DFT results

With r2SCAN, with independent particles, we obtain for Ga9Ag2Mg3 (Immm) a film's extinction coefficient k at 365 nm of 4.22 and a film's refractive index n at 365 nm of 1.39.
With DD-r2SCANH, we obtain for ScAlN2 (Pmc21) a computed band gap of 4.81 eV.
Experiment gives Ga0.2Al0.8Sb (alloy, F-43m) a band gap of 1.49 eV (300 K, cast ingot, p-type 8.6e17 to 2.8e18 cm-3, optical). Calculations on ordered Ga0.2Al0.8Sb (R3m) with HSE06 hybrid DFT yield a computed band gap of 1.33 eV.
Calculations on VRb2O3 (Cmce) with derived from Berry phases for the Born charges (r2SCAN+U) yield a largest principal Born charge of V of 3.54 e.